{"compound": "gas-phase dissociative electron attachment e⁻ + Ir(iPr-amd) → Ir + iPr-amd⁻", "system": "iPr-amd: N,N'-diisopropylacetamidinato", "method": "PBE0-D3(BJ)//ωB97X-D3(BJ)", "remark": "not checked against measurements; includes a large, rough spin-orbit shift", "reaction threshold energy from thermochemistry at 0 K [eV]": 1.30}
{"compound": "the gas-phase ion-pair formation e⁻ + SiMe3(NCO) → SiMe2(NCO)⁺ + CH3⁻ + e⁻", "method": "CCSD(T)//ωB97X-D3(BJ)", "remark": "not checked against measurements", "reaction threshold energy from thermochemistry at 0 K [eV]": 10.49}
{"compound": "NbN", "space_group": "P-6m2", "system": "vacancy-mediated Cu diffusion, Nb-site substitutional–vacancy pair, vacancy also on the Nb site", "method": "PBEsol on r2SCAN geometries", "remark": "the same calculation in r2SCAN missed its lab check", "E_a for diffusion at constant c_v [eV]": 2.02}
{"compound": "one Mo atom on a free-standing 1H-WSe2 monolayer with a top-bottom Se vacancy pair at the closest possible separation", "method": "RPBE on r2SCAN+rVV10 geometries", "remark": "not checked against measurements; assumes that the spin changes freely; leaving the opening costs more", "out-of-plane migration barrier through the layer from the landing site [eV]": 2.15}
{"compound": "free pair of neutral fluorine and tungsten atoms", "system": "lowest potential curve found, separated-atom asymptote set to zero", "method": "scalar-relativistic ωB97M-V", "remark": "not checked against measurements", "interaction energy at a separation of 0.2 Å [eV]": 10381.1, "interaction energy at a separation of 0.25 Å [eV]": 6369.7, "interaction energy at a separation of 0.3 Å [eV]": 4114.8, "interaction energy at a separation of 0.35 Å [eV]": 2731.0, "interaction energy at a separation of 0.4 Å [eV]": 1878.0, "interaction energy at a separation of 0.45 Å [eV]": 1333.4}
{"compound": "gaseous Ga(mmp)3", "system": "mmp: 1-methoxy-2-methyl-2-propoxo", "method": "PBE0-D3(BJ)", "shortest center-to-ligand Ga-O distance [Å]": 1.797, "maximum Ga-O distance between the central atom and its ligands [Å]": 2.960, "central Ga atomic charge from intrinsic atomic orbitals [e]": 1.10, "net atomic charge of the central gallium atom by Bader partitioning [e]": 1.98}
{"compound": "a-Si3N4 slab terminated by NH2 (4.3 nm⁻²) and NH (4.3 nm⁻²)", "system": "MoO2Cl2 adsorbed on a full inhibitor layer of 2,2,6,6-tetramethyl-3,5-heptanedione (enol) (bound by Hthd + NH2* → C11H19O2* + NH3; 1.7 per nm²), less one molecule per cell,, simulation cell cross-section 1.16 nm²", "method": "HSE06-D3(BJ)//r2SCAN+rVV10", "remark": "not checked against measurements; one patch of a glass that a learned potential made; the reference layer relaxed to a lower form; the slab has a lower form", "adsorption energy for molecular (undissociated) adsorption, negative if favorable [eV]": -1.33}
{"compound": "SiF2I2 on Si-terminated NbSi2(10-12)", "method": "detailed balance with unit sticking on optB88-vdW//rev-vdW-DF2", "remark": "the same calculation in rev-vdW-DF2 missed its lab check on binding energies", "desorption rate constant at 200 °C, log10(k/s⁻¹)": 11.2, "desorption rate constant at 300 °C, log10(k/s⁻¹)": 12.1, "desorption rate constant at 400 °C, log10(k/s⁻¹)": 12.7}